Calculated properties

compound & symmetry & case & method & surface energy [J/m²] \\
\hline
Mg$_3$InN (magnesium indium nitride) & No. 221 & (100) slab & r2SCAN & 0.8 \\